r2SCAN+D3(BJ) gives WSeTe (No. 164) (biaxially strained by +1% in the (0001) plane) a lowest optical-branch frequency at the BZ center (negative for an imaginary mode) of 22.04 cm-1. GGA-PBEsol gives Ca2ZnN2 (I4/mmm) (+2.4% biaxial strain in the (001) plane, other dimensions held) a lowest optical-branch frequency at the BZ center (negative for an imaginary mode) of 145.1 cm-1. PET-OMat-S (machine-learned potential) gives PbAl7 (No. 123) a lowest optical-branch frequency at the BZ center (negative for an imaginary mode) of 64.81 cm-1. GGA-PBE predicts that ordered Mg0.5Zn0.5O (No. 156) (pressure: 15 GPa) has a lowest optical-branch frequency at the BZ center (negative for an imaginary mode) of 127.6 cm-1, a mean high-frequency relative permittivity of 3.632 and a polarization-averaged long-wavelength refractive index of 1.906. PET-OMAD-S (machine-learned potential) predicts that ScGaAl2N4 (No. 111) has a lowest optical-branch frequency at the BZ center (negative for an imaginary mode) of 201.6 cm-1. GFN1-xTB (tight binding) predicts that Ga2AlAs3 (P3m1) has a lowest optical-branch frequency at the BZ center (negative for an imaginary mode) of 43.15 cm-1. DFT-LDA predicts that tetragonal yttrium oxychloride (No. 129) ([001]–[100] shear strain: +2.25%) has a lowest optical-branch frequency at the BZ center (negative for an imaginary mode) of 108.2 cm-1, a mean high-frequency relative permittivity of 4.503 and a polarization-averaged long-wavelength refractive index of 2.122. PET-MAD-S 1.6 (machine-learned potential) gives epsilon-iron monosilicide (biaxially strained by +2% in the (111) plane) a lowest optical-branch frequency at the BZ center (negative for an imaginary mode) of 198.4 cm-1. DFT-LDA gives TiSiO4 (titanium orthosilicate) (No. 65) a lowest optical-branch frequency at the BZ center (negative for an imaginary mode) of 107.3 cm-1. PET-OMat-S (machine-learned potential) gives LiAgIn2S4 (No. 82) a lowest optical-branch frequency at the BZ center (negative for an imaginary mode) of 50.61 cm-1. revPBE+D3(BJ) predicts that Li3As (lithium arsenide) (No. 225) has a lowest optical-branch frequency at the BZ center (negative for an imaginary mode) of 241.1 cm-1. GGA-PBE gives LiPt2 (Fd-3m) a lowest optical-branch frequency at the BZ center (negative for an imaginary mode) of 40.74 cm-1.